DFT results

Task: estimate the r²SCAN result for orthorhombic Y$_2$B$_3$H (space group Cmcm).
Answer: formation energy -0.61 eV atom⁻¹

Task: estimate the r²SCAN result for rhombohedral Y$_3$Pd$_2$ (space group R$\bar{3}$).
Answer: formation energy -0.73 eV atom⁻¹

Task: estimate the r²SCAN result for cubic Li$_2$IrAl (space group F$\bar{4}$3m).
Answer: formation energy -0.50 eV atom⁻¹

Q: What does r2SCAN+rVV10 give for tetragonal BaCuSbF (space group P4/nmm)?
A: The formation energy is -1.90 eV atom⁻¹.